Calculated properties

| Crystal | Symmetry | System | Theory | Remark | Result |
|---|---|---|---|---|---|
| Al2 La1 Lu1 O6 | R3 | - | SevenNet-l3i5 (machine-learned potential) | - | shear sound speed (polycrystalline) 3.663 km/s; elastic-constant Debye temperature TD 548.4 K |
| Sb2 Se1 Te2 | R-3m | free-standing 2D crystal, layer number N = 1 | PBE+D3(BJ) | - | formation energy from the elements -0.07 eV atom⁻¹ |
| Se4 Sn1 Ta1 | P2/m | free-standing 2D crystal, layer number N = 1 | SevenNet-0 (machine-learned potential) | doubtful: it includes the strain energy of another functional's geometry | formation energy from the elements -0.60 eV atom⁻¹ |
| Si3C2Ge | I-4m2 | Sb substituting for Si (next to 4 C), 1 in 15 | PBEsol | - | a-axis lattice constant 3.317 Å; c lattice constant 14.79 Å; average distance from the dopant site to its 4 nearest neighbors 2.188 Å; change in cell volume per atom 3.557 % |